DFT results

compound, symmetry, method, remark, total-energy difference E − E(ordered I4/mmm) [meV/atom]
Sc3AlN4, P2/c, DFT-PBE, doubtful: it includes the strain energy of another functional's geometry, -21.14
Pb3S2Te, "Cmcm, #63", DFT (LDA), -, -4.865
Ti2NbN3, "Cmmm, #65", DFT (r2SCAN), doubtful: it includes the strain energy of another functional's geometry, -5.077
Hf2ZrC3, "Cmmm, #65", rev-vdW-DF2, doubtful: it includes the strain energy of another functional's geometry, 0.498
Co2NiSi6, "Cmcm, #63", DFT (LDA), doubtful: it includes the strain energy of another functional's geometry, -3.229
Fe2Ni, "Cmmm, #65", MEAM (force field), -, 18.08
PtNi2, "Cmcm, #63", MACE-MPA-0 (machine-learned potential), -, -33.63